[HSE06 (partly with r2SCAN force constants) + T-matrix and Boltzmann transport] alpha-GaN, Cl_N, charge state +2, free-carrier scattering neglected, directionally averaged (remark: the same calculation in r2SCAN missed its lab check on dopants that give free carriers; the defect's scattering is probably a little low): critical defect density nc for a 10% loss of lattice thermal conductivity (LTC) at room temperature = 7e+18 per cm³, critical defect density nc for a 50% loss of lattice thermal conductivity (LTC) at room temperature = 1.1e+20 per cm³
[HSE06 (partly with r2SCAN force constants) + T-matrix and Boltzmann transport] 4H-SiC, Niᵢ, 4H structure, charge-neutral defects, mean over crystallographic directions (remark: the same calculation in r2SCAN missed its lab check; from a small supercell, whose images affect the defect strongly): critical defect density nc for a 10% loss of lattice thermal conductivity (LTC) at room temperature = 2e+18 per cm³, critical defect density nc for a 50% loss of lattice thermal conductivity (LTC) at room temperature = 6.5e+19 per cm³
[HSE06 (partly with r2SCAN force constants) + T-matrix and Boltzmann transport] GaInZnO₄ (space group #160), Cr_In, ordered model, q = 0, 3 unpaired e⁻, orientational average (remark: the same calculation in r2SCAN missed its lab check; leaves out scattering by the defect's spin or reorientation; the real, disordered material conducts heat much less well): critical defect density nc for a 10% loss of lattice thermal conductivity (LTC) at room temperature = 1.9e+20 per cm³
[PBEsol (partly with r2SCAN force constants) + T-matrix and Boltzmann transport] c-BN, Si_B, +1 charge state, excluding phonon scattering by free carriers (remark: the same calculation in r2SCAN missed its lab check on dopants that give free carriers; the defect's scattering is probably a little low): critical defect density nc for a 10% loss of lattice thermal conductivity (LTC) at room temperature = 9.6e+18 per cm³, critical defect density nc for a 50% loss of lattice thermal conductivity (LTC) at room temperature = 1.9e+20 per cm³
[HSE06 (partly with r2SCAN force constants) + T-matrix and Boltzmann transport] β-Si₃N₄, Sn_Si, neutral defect, directionally averaged (remark: the same calculation in r2SCAN missed its lab check; may not be converged in the phonon mesh; this method makes the pure crystal's conductivity far too high; a defect's relative effect may be much too large): critical defect density nc for a 10% loss of lattice thermal conductivity (LTC) at room temperature = 2.2e+18 per cm³, critical defect density nc for a 50% loss of lattice thermal conductivity (LTC) at room temperature = 3.8e+19 per cm³
[PBEsol (partly with r2SCAN force constants) + T-matrix and Boltzmann transport] monoclinic Ga₂O₃, Cl_O, defect of charge +1 on the 3-coordinated O site shared by two Ga octahedra, phonon scattering by electrons and holes omitted, orientational average (remark: the same calculation in r2SCAN missed its lab check on dopants that give free carriers; the defect's scattering is probably a little low): critical defect density nc for a 10% loss of lattice thermal conductivity (LTC) at room temperature = 9.4e+19 per cm³
[HSE06 (partly with r2SCAN force constants) + T-matrix and Boltzmann transport] GaSb-I, Si_Ga, +1 charge state, excluding phonon scattering by free carriers (remark: the same calculation in r2SCAN missed its lab check on dopants that give free carriers; the defect's scattering is probably a little low): critical defect density nc for a 10% loss of lattice thermal conductivity (LTC) at room temperature = 6e+19 per cm³
[HSE06 (partly with r2SCAN force constants) + T-matrix and Boltzmann transport] cubic BAs (space group #216), vacancy on As's site, +1 charge state, excluding phonon scattering by free carriers (remark: the same calculation in r2SCAN missed its lab check on dopants that give free carriers; from a small supercell, whose images affect the defect strongly; a lower structure may have been missed; this charge state may not be the stable one): critical defect density nc for a 10% loss of lattice thermal conductivity (LTC) at room temperature = 2.4e+17 per cm³, critical defect density nc for a 50% loss of lattice thermal conductivity (LTC) at room temperature = 2.4e+18 per cm³
[r2SCAN + T-matrix and Boltzmann transport] wurtzite AlN (space group P63mc), Si on Al's site, charge +1, no free-carrier scattering, averaged over directions (remark: this method missed its lab check on dopants that give free carriers; the defect's scattering is probably a little low): critical defect density nc for a 10% loss of lattice thermal conductivity (LTC) at room temperature = 9.3e+19 per cm³
[r2SCAN + T-matrix and Boltzmann transport] diamond-cubic Ge, Pd_Ge, neutral charge state (remark: this method missed its lab check; the change in the bonds probably reaches beyond the atoms calculated; rough, as its electronic state depends on the k-points; rough, as an atom is too loosely held to be harmonic; rough, as its distortion may be an artifact of one k-point): critical defect density nc for a 10% loss of lattice thermal conductivity (LTC) at room temperature = 5.3e+17 per cm³, critical defect density nc for a 50% loss of lattice thermal conductivity (LTC) at room temperature = 2.6e+19 per cm³
[PBEsol (partly with r2SCAN force constants) + T-matrix and Boltzmann transport] ZB GaAs, Al_Ga, neutral charge state (remark: the same calculation in r2SCAN missed its lab check): critical defect density nc for a 10% loss of lattice thermal conductivity (LTC) at room temperature = 9.1e+19 per cm³
[PBEsol (partly with r2SCAN force constants) + T-matrix and Boltzmann transport] diamond cubic Si (space group #227), Sn_Si, neutral charge state (remark: the same calculation in r2SCAN missed its lab check): critical defect density nc for a 10% loss of lattice thermal conductivity (LTC) at room temperature = 3.5e+18 per cm³, critical defect density nc for a 50% loss of lattice thermal conductivity (LTC) at room temperature = 9.2e+19 per cm³
[HSE06 (partly with r2SCAN force constants) + T-matrix and Boltzmann transport] alpha-Al₂O₃, Liᵢ, charge state +1, free-carrier scattering neglected, directionally averaged (remark: the same calculation in r2SCAN missed its lab check on dopants that give free carriers; the defect's scattering is probably a little low): critical defect density nc for a 10% loss of lattice thermal conductivity (LTC) at room temperature = 1.4e+20 per cm³
[r2SCAN + T-matrix and Boltzmann transport] cubic diamond (C), Na_C, q = +1, 2 unpaired spins, without phonon-carrier scattering (remark: this method missed its lab check on dopants that give free carriers; leaves out scattering by the defect's spin or reorientation; rough, as its spin state depends on the k-points): critical defect density nc for a 10% loss of lattice thermal conductivity (LTC) at room temperature = 1.5e+18 per cm³, critical defect density nc for a 50% loss of lattice thermal conductivity (LTC) at room temperature = 2.2e+19 per cm³
[r2SCAN + T-matrix and Boltzmann transport] zinc-blende InP (space group #216), N_P, neutral charge state (remark: this method missed its lab check): critical defect density nc for a 10% loss of lattice thermal conductivity (LTC) at room temperature = 1.5e+19 per cm³, critical defect density nc for a 50% loss of lattice thermal conductivity (LTC) at room temperature = 2.3e+20 per cm³
[HSE06 (partly with r2SCAN force constants) + T-matrix and Boltzmann transport] monoclinic HfO₂ (space group #14), Mg_Hf, charge state -2, free-carrier scattering neglected, directionally averaged (remark: the same calculation in r2SCAN missed its lab check on dopants that give free carriers; the defect's scattering is probably a little low; the host's anharmonic force constants fit less well than usual): critical defect density nc for a 10% loss of lattice thermal conductivity (LTC) at room temperature = 5.5e+19 per cm³, critical defect density nc for a 50% loss of lattice thermal conductivity (LTC) at room temperature = 8e+20 per cm³
[r2SCAN + T-matrix and Boltzmann transport] bixbyite In₂O₃ (space group #206), Ta_In, C2 site of the In sublattice, net charge +2, ignoring scattering by free electrons and holes (remark: this method missed its lab check on dopants that give free carriers; the defect's scattering is probably a little low): critical defect density nc for a 10% loss of lattice thermal conductivity (LTC) at room temperature = 1e+20 per cm³
[HSE06 (partly with r2SCAN force constants) + T-matrix and Boltzmann transport] wurtzite BeO (space group P63mc), As on O's site, charge -1, no free-carrier scattering, averaged over directions (remark: the same calculation in r2SCAN missed its lab check on dopants that give free carriers; the defect's scattering is probably a little low; the change in the bonds probably reaches beyond the atoms calculated): critical defect density nc for a 10% loss of lattice thermal conductivity (LTC) at room temperature = 4.4e+18 per cm³, critical defect density nc for a 50% loss of lattice thermal conductivity (LTC) at room temperature = 5.2e+19 per cm³
[HSE06 (partly with r2SCAN force constants) + T-matrix and Boltzmann transport] zinc-blende AlAs (space group F-43m), Sb on Al's site, neutral (remark: the same calculation in r2SCAN missed its lab check; from a small supercell, whose images affect the defect strongly; the force constants are rough): critical defect density nc for a 10% loss of lattice thermal conductivity (LTC) at room temperature = 1.1e+18 per cm³, critical defect density nc for a 50% loss of lattice thermal conductivity (LTC) at room temperature = 1.8e+19 per cm³